## Sr6S5Se (#12), under biaxial strain of +0.75% in the (001) plane
DFT-r2SCAN results
remark: without LO-TO splitting
highest-frequency Γ mode without LO–TO splitting: 237 cm-1

## Zr4CO3 (#10)
MACE-MPA-0 (machine-learned potential) results
remark: doubtful: it relaxed to a cell whose proportions differ from the given one's by over 8%; without LO-TO splitting
highest-frequency Γ mode without LO–TO splitting: 622 cm-1

## TiTe (#109), same cell size and shape as HfTe
DFT-r2SCAN results
remark: without LO-TO splitting
highest-frequency Γ mode without LO–TO splitting: 206 cm-1

## Sc3Sb2S (#164)
MACE-MPA-0 (machine-learned potential) results
remark: without LO-TO splitting
highest-frequency Γ mode without LO–TO splitting: 230 cm-1

## LaRhBiO6 (#149)
MACE-MPA-0 (machine-learned potential) results
remark: without LO-TO splitting
highest-frequency Γ mode without LO–TO splitting: 571 cm-1

## epsilon-Cu3Sn (#59), [010], [100] shear strain component = +4.5%
DFT-r2SCAN results
remark: without LO-TO splitting
highest-frequency Γ mode without LO–TO splitting: 223 cm-1

## Mg2SnSiN4 (#121), under 5 GPa pressure
DFT-r2SCAN results
remark: without LO-TO splitting
highest-frequency Γ mode without LO–TO splitting: 814 cm-1

## HfPtPdAu (#119)
BEEF-vdW results
remark: without LO-TO splitting
highest-frequency Γ mode without LO–TO splitting: 159 cm-1